Simulation summary

1. gas-phase reaction Si(NMe2)2(OH)2 → Si(NMe2)(OH)2 + NMe2: PBE0-D3(BJ) initial-state Si-N bond length for the ligand that is lost 1.701 angstrom, total Wiberg-Mayer bond order to the dissociating ligand 0.84, relaxed force constant of the dissociating bond 460 N/m, Bader charge of the leaving ligand in the reactant -0.77 e, electronic bond dissociation energy without fragment relaxation 425 kJ mol⁻¹